KScBiTaO6 [P4mm] was studied in PET-OMat-S (machine-learned potential), where its frequency of the lowest Γ-point optical mode (negative values denote imaginary frequencies) equals -212.4 1/cm.

Within PBE+D3(BJ), Cd4Te3Se [P-43m] (-1.5% biaxial strain in the (111) plane) is found to have a frequency of the lowest Γ-point optical mode (negative values denote imaginary frequencies) of 22.56 1/cm.